Simulation summary

PBEsol gives the LiCe2O3H(100) surface (Immm) (5.2 Å film) an extent of the slab's atomic coordinates along the surface normal of 4.386 angstrom and a shortest interatomic distance of 1.839 angstrom.

HSE06 predicts that Ir2Cu2SO5 (Cm) has a theoretical bandgap energy of 0.00 eV.

PBEsol+SOC gives a (001) film of Y2Sb (about 8 Å thick) an electronic DOS in a window of about ±0.2 eV centered on the Fermi energy of 0.859 states/eV per atom.

PBEsol predicts that Ca substituting for Y (site 2 of 2) in YInO3 (P63cm) (1 in 6) has a net spin magnetization integrated over the cell of 1 μ_B and a maximum local spin moment of 0.090 μ_B.

HSE06 predicts that the LaPdSb2(100) surface (P4/nmm) (6.7 Å film) (remark: doubtful: it includes the strain energy of another functional's geometry) has a surface energy σ of 0.91 J/m^2.

PBEsol predicts that PdPt3Ge2 (Pmc21) has an E_form of -0.44 eV atom⁻¹.

vdW-DF-cx gives a neutral Se vacancy defect (site 3 of 3) in Zn7SSe6 (Imm2) (28-atom cell, from the pure elements) (remark: doubtful: it includes the strain energy of another functional's geometry) a defect formation enthalpy ΔH_f of 3.37 eV.

HSE06 predicts that Y2PdGe (P21/m) (remark: doubtful: it includes the strain energy of another functional's geometry) has an E_form of -1.07 eV atom⁻¹.

HISS gives Zr2PdS4 (I41/amd) a theoretical energy of the lowest unoccupied state relative to the highest occupied state of 0.107 eV.

LDA predicts that CaZn2Al2 (P4/nmm) has an electronic DOS in a window of about ±0.4 eV centered on the Fermi energy of 0.340 states/eV per atom.

HSE06 gives the Tl5BiTe4(100) surface (C2/m) (9.6 Å film) a theoretical bandgap energy of 0.90 eV.

r2SCAN gives V3Cr (Immm) a length of lattice vector a of 2.929 angstrom, a b of 4.166 angstrom, a c lattice constant of 8.342 angstrom, a volumetric mass density of 6.682 g/cm3, a nearest-neighbor distance averaged over all atoms of 2.492 angstrom and a shortest interatomic distance of 2.473 angstrom.

optB86b-vdW gives a neutral Si vacancy defect (next to 2 Si and 2 Te) in a sheet of Si2Te (24-atom cell, Si-rich) (remark: doubtful: it includes the strain energy of another functional's geometry) a defect formation enthalpy ΔH_f of 0.84 eV.

PBEsol predicts that a neutral He interstitial in BaAu12 (C2/m) (26-atom cell, Au-rich) has a defect formation enthalpy ΔH_f of 1.87 eV.

PBEsol gives an Al dopant on a Ge site in Zr2TiGeO8 (I-4) (1 in 4) (remark: doubtful: the moment doesn't fit the electron count, so bands are partly filled on this k-mesh) a net spin magnetization integrated over the cell of 0.549 μ_B and a maximum local spin moment of 0.034 μ_B.

PBEsol predicts that Mg8LaZn4 (I4/mmm) has a length of lattice vector a of 9.712 angstrom and a c lattice constant of 5.510 angstrom.